Q: What does hybrid DFT (HSE06) give for a defect pair of a B-site vacancy and a C atom occupying a N lattice site in hexagonal boron nitride (at the measured lattice, charge -1, spin 1/2, about C1 symmetry, nucleus: B with 2 N at 1.44 to 1.55 Å and 1 C at 1.69 Å, 1.69 Å from the atom with the most spin) (remark: a lower, rearranged state exists; in a test radical the isotropic part was over 25% off the all-electron value)?
A: The isotropic hyperfine parameter a for ¹¹B is -23.8 MHz and the A_dip(¹¹B) (A∥ = A_iso + 2A_dip) is 2.29 MHz.